First-principles data

Ba2OsHO6 [Cm] by mBEEF (remark: not the ground state) → calculated largest energy gap near the Fermi level 1.062 eV, calculated ε(lowest unoccupied) − ε(highest occupied) 0.144 eV
Ga6 P1 Sb5 [No. 25] by DFT-HSE06 → calculated largest energy gap near the Fermi level 0.610 eV, calculated ε(lowest unoccupied) − ε(highest occupied) 0.610 eV